MnInAsO6 (No. 149), temperature: 300, mass of: In, mass: 45.0
functional: Boltzmann equation in r²SCAN+U, with In's mass set to 45
remark: without scattering by spins
mean lattice thermal conductivity at 300 K by the Boltzmann equation in r2SCAN+U, with one element's mass changed: 22.51 W/(m K)
lattice thermal conductivity in its best direction at 300 K by the Boltzmann equation in r2SCAN+U, with one element's mass changed: 25.81 W/(m K)
lattice thermal conductivity in its worst direction at 300 K by the Boltzmann equation in r2SCAN+U, with one element's mass changed: 15.90 W/(m K)
ratio of the best direction's lattice thermal conductivity to the worst's at 300 K by the Boltzmann equation in r2SCAN+U, with one element's mass changed: 1.62
mean lattice thermal conductivity with one isotope of each element at 300 K by the Boltzmann equation in r2SCAN+U, with one element's mass changed: 22.54 W/(m K)
lattice thermal conductivity along a at 300 K by the Boltzmann equation in r2SCAN+U, with one element's mass changed: 25.81 W/(m K)

nickel orthosilicate spinel, temperature: 300, mass of: Ni, mass: 24.3
functional: Boltzmann equation in r²SCAN+U, with Ni's mass set to 24.3
remark: without scattering by spins
mean lattice thermal conductivity at 300 K by the Boltzmann equation in r2SCAN+U, with one element's mass changed: 38.05 W/(m K)
lattice thermal conductivity in its best direction at 300 K by the Boltzmann equation in r2SCAN+U, with one element's mass changed: 38.05 W/(m K)
lattice thermal conductivity in its worst direction at 300 K by the Boltzmann equation in r2SCAN+U, with one element's mass changed: 38.05 W/(m K)
ratio of the best direction's lattice thermal conductivity to the worst's at 300 K by the Boltzmann equation in r2SCAN+U, with one element's mass changed: 1.00
mean lattice thermal conductivity with one isotope of each element at 300 K by the Boltzmann equation in r2SCAN+U, with one element's mass changed: 39.00 W/(m K)
lattice thermal conductivity along a at 300 K by the Boltzmann equation in r2SCAN+U, with one element's mass changed: 38.05 W/(m K)